Simulation summary

When orthorhombic LaO3V (Pnma) is calculated with r2SCAN+U+rVV10, the bulk modulus is 182 GPa.

When rhombohedral AlMgO4Sc (R3m) is calculated with evGW0, the calculated band gap is 7.39 eV.

When a (103)-oriented surface of tetragonal Al2Co3Si (P4/mmm) is calculated with DFT (r2SCAN), the adsorption energy of whole H2O in r2SCAN is -0.35 eV.

We ran hybrid DFT (HSE06) on tetragonal Al14Ba12O33 (I-4) and found that its calculated least direct gap is 3.27 eV and its calculated band gap with spin-orbit coupling is 3.26 eV.

When a (0001)-oriented surface of trigonal In2Li7 (P-3m1) is calculated with DFT (r2SCAN), the work function is 2.94 eV.

When cubic Bi2Mn2O7 (Fd-3m) is calculated with DFT (r2SCAN), the density is 8.19 g/cm³, the energy above competing phases is 51 meV/atom and the cohesive energy is 4.46 eV/atom.

When a (2-1-13)-oriented surface of rhombohedral RuTa8 (R-3) is calculated with r2SCAN+rVV10, the work function is 4.83 eV.

When cubic Ga16Ru7Sc6 (Fm-3m) is calculated with DFT (r2SCAN), the volume is 16.2 Å³ per atom.